When AlAgLa (space group #62) is calculated with r2SCAN, the ΔE_f is -0.40 eV/atom. We ran r2SCAN on the (11-20) surface of LiBeSb (space group P63mc) (ending in LiBeSb over LiBeSb) and found that its vertical relaxation of surface beryllium (negative towards the centre of the slab) is -0.27 Å, its vertical relaxation of surface antimony (negative towards the centre of the slab) is 0.06 Å and its vertical relaxation of surface lithium (negative towards the centre of the slab) is 0.02 Å.